Simulation summary

Within DD-r2SCANH, Hf2Ni2AlAs in I-42d, No. 122 (uniaxial strain ∥ [001]: +1%) is found to have a computed bandgap of 0.83 eV.
MnFeCo20Pd2 in Amm2, No. 38 was studied in hybrid DFT (HSE06), where its net spin moment equals 1.89 Bohr magnetons per atom.
AuCu2Li in I-4m2, No. 119 was studied in DFT (LDA), where its electronic DOS in a window of about ±0.2 eV centered on the Fermi energy equals 0.264 states/eV per atom and its average electron speed at the Fermi level equals 9.714 10⁵ m/s.
Within hybrid DFT (HSE06), BeGa2Te4 in I-4, No. 82 (under biaxial strain of -1% in the (001) plane) is found to have a unit-cell edge length a of 5.781 angstrom, a unit cell dimension c of 11.87 angstrom, a mass density of 5.517 g/cm3, a mean distance to the closest neighbouring atom of 2.507 angstrom, a shortest Ga nearest-neighbour distance of 2.632 angstrom and a longest Ga–neighbour distance in the first coordination sphere of 2.635 angstrom.